DFT results

compound; space group; method; result
Eu2GeSe4; P21/m, monoclinic; r²SCAN+rVV10; "mean Bader charge on europium atoms 1.49 e; mean Bader charge on germanium atoms 0.98 e; mean Bader charge on selenium atoms -0.99 e"
Cs3AuS2; R-3c, rhombohedral; r²SCAN+rVV10; "S quadrupolar coupling magnitude 17.3 MHz; highest ν_NQR(S) 8.65 MHz"
La5MgS8; I-4, tetragonal; DFT (r2SCAN); "volume-specific absorption cross-section σ_abs/V of a small sphere in H₂O (400–700 nm) 2.0 μm²/μm³; volume-specific absorption cross-section σ_abs/V of a small sphere in H₂O (700–1350 nm) 3.4 μm²/μm³"
SrPbGa4O8; Imm2, orthorhombic; r²SCAN with spin–orbit coupling; "valence-band spin splitting Δv 0.00 meV; spin-splitting parameter α of the valence band 0.06 eV Å; spin splitting ΔCB 230 meV"